DFT results

Crystal  Symmetry  Case  Theory  Result
Sc₂Al₄WO₁₂  R-3, no. 148  temperature: 300  Boltzmann equation in the hybrid HSE06  mean phonon thermal conductivity at room temperature from Boltzmann transport with the HSE06 hybrid functional 10.56 W m-1 K-1; lattice thermal conductivity along the least conductive direction at room temperature (BTE, HSE06) 10.47 W m-1 K-1; κL anisotropy (max/min) at room temperature from the HSE06 phonon BTE 1.03; mean relative phonon linewidth at room temperature (BTE, HSE06) 1.25 %; κC/(κP + κC) at room temperature (phonon BTE, HSE06) 6.08 %
Pd₃TiO₈  Pm, no. 6  temperature: 300  Boltzmann equation in r2SCAN  isotropic average of the lattice thermal conductivity tensor at room temperature (Boltzmann transport, r2SCAN meta-GGA) 14.41 W m-1 K-1; κ_lat along the lowest-conductivity axis (T = 300 K, r²SCAN) 2.33 W m-1 K-1; maximum-to-minimum directional phonon thermal conductivity ratio at room temperature from the r²SCAN functional 13.1; mode-averaged phonon linewidth normalized by frequency at room temperature with the r2SCAN meta-GGA 2.5 %; fractional contribution of intermode tunnelling to κph at room temperature from the phonon Boltzmann equation in r2SCAN 4.68 %